First-principles data

barium mercury sulfide BaHgS2 [Pmc21] by HSEsol => formation energy -1.36 eV atom⁻¹